{"formula": "BGaP2", "sg": "Ima2, No. 46", "xc": "GGA-PBEsol", "calculated density [g cm⁻³]": 3.791, "mean distance to the closest neighbouring atom [Å]": 2.077, "unit-cell edge length a [Å]": 7.059, "b-axis lattice constant [Å]": 7.125, "lattice parameter c [Å]": 9.927, "average distance from the B site to its 4 nearest neighbors [Å]": 2.063}